With DFT-r2SCAN, we obtain for MgZn2GaN3 (space group Cm) a formation energy from the elements of -0.42 eV per atom.

Calculations on Sc4Ni2In3Si (space group Amm2) with DFT-r2SCAN yield a formation energy from the elements of -0.60 eV per atom.